Computed values

Crystal & Space group & Case & Method & Remark & Result \\
\hline
zinc blende indium phosphide & F$\bar{4}$3m & B$_{\mathrm{In}}$–H$_{\mathrm{i}}$ complex, charge -1, atom: B with 1 H at 1.21 Å and 3 P at 2.05 Å, part of the defect & PBEsol ΔSCF on r²SCAN geometries & such values missed their lab check, which had only other elements; one k-point can split like atoms by about 0.3 eV & B 1s binding energy minus that of boron substituting for indium in charge state 0 -1.19 eV \\
SiH$_{2}$CH$_{3}$ on Ni/Si-terminated NiSi(111) + 0.6 iPr-dad/nm² precoverage & - & 1.54 nm² cell, iPr-dad: 1,4-diisopropyl-1,4-diazabutadiene & rev-vdW-DF2 & - & shortest bond from adsorbate Si to surface Si 2.36 angstrom; length of the C–H bond in the adsorbed state 1.10 angstrom; length of the C–Si bond in the adsorbed state 1.89 angstrom; length of the Si–H bond in the adsorbed state 1.50 angstrom \\
zb-Al$_{0.67}$Sc$_{0.33}$N:Ca,Hf with Ca on 8.33% and Hf on 8.33% of cation sites & - & stress-free, Al$_{24}$Sc$_{16}$Hf$_{4}$Ca$_{4}$N$_{48}$ SQS supercell, one configuration & r²SCAN+rVV10 & not checked against measurements & E − E$_{wz}$ 139.4 meV per formula unit \\
freestanding (211)-oriented antipolar Pbca ZrO$_{2}$ thin film with a thickness of 5 cation layers & - & indices for (a, b, c) = (10.1, 5.3, 5.1) Å, 3 HF(ads) per 91 Å² on each side & r²SCAN+rVV10 & not checked against measurements & average cation Bader charge in cation layer 1 from the surface (averaged over both surfaces) 2.68 e; average cation Bader charge in cation layer 2 from the surface (averaged over both surfaces) 2.68 e; average cation Bader charge in cation layer 3 from the surface (averaged over both surfaces) 2.68 e \\
cubic scandium trialuminide & Pm$\bar{3}$m & free-standing (110) nanofilm (thickness 1.3 nm), 9 atomic layers, Al-terminated on both sides, ordered O adlayer of 4.2 atoms/nm² on the top surface & PBEsol on rescaled r²SCAN geometries & - & N(E$_{F}$) per atom of the conductor 0.466 states/(eV atom) \\
cubic cobalt aluminide & Pm$\bar{3}$m & (110) biaxial tension, equal in-plane strains, zero out-of-plane normal stress & r2SCAN & run without spin, though a magnetic state lies lower at the highest stress & minimum acoustic tensor eigenvalue ρv² under 12% biaxial strain 4.2 GPa \\
wurtzite AlN & P63mc & C on N's site next to Mg on Al's site, charge +1, spin 1/2, about C1 symmetry, nucleus: Al with 3 N at 1.85 to 1.90 Å and 1 C at 2.25 Å, 2.25 Å from the atom with the most spin & DD-PBE0 on HSE06 geometries & this charge is never the stable one & ²⁷Al nuclear quadrupole coupling constant (NQCC) 14.5 MHz; Voronoi spin population of the atom 0.040 electrons \\
Ni2Al3 & P-3m1 & Rh migration by the vacancy mechanism, on Ni's site, paired with a vacancy of Ni & RPBE on r²SCAN geometries & the same calculation in r2SCAN missed its lab check & extrinsic diffusion activation energy (fixed vacancy concentration) 2.46 eV \\
gas-phase formation of SiHF$_{3}$ and HCl from SiHClF$_{2}$ and HF by protonolysis & - & - & PW6B95-D3(BJ)//ωB97X-D3(BJ) & - & enthalpy change of the reaction at 298 K -55.7 kJ/mol \\
α-cristobalite SiO2(101) with 4.9 single silanols per nm² & - & reaction O-Fe(C5H5)* + N2H4 → O-Fe(NHNH2)* + CpH (co-reactant's ligand exchange; following O-H* + FeCp2 → O-Fe(C5H5)* + CpH; the grafted Fe is bonded to one O and one OH of the surface), 1.63 nm² cell & r²SCAN+rVV10 & - & length of the newly formed Fe-N bond in the product 1.87 angstrom \\
Cl on O's site in amorphous In-Ga-Zn oxide (In:Ga:Zn = 1:3:6) & - & at an O site originally bonded to Zn at 1.93 Å, Zn at 1.98 Å, Zn at 2.00 Å, Zn at 2.11 Å & HSE06 & a learned potential made the glass; not checked against measurements; one site in one model & Fermi level, counted upwards from the conduction band minimum, at which the ion takes two electrons and parts into a neutral O vacancy and a distant ion (charge +1) 0.51 eV \\
La-doped polar orthorhombic HfO$_{2}$ (Pca2₁) with La on 6.25% of cation sites and charge-compensating vacancies on 1.56% of O sites & - & (111) film, +1% biaxial strain, one Hf$_{30}$La$_{2}$O$_{63}$ SQS, lowest-barrier unconstrained switching path found, 32 f.u. & r²SCAN+rVV10 & - & V$_{TS}$ per cation 33.98 Å³; calculated energy gap (at the transition state) 4.20 eV \\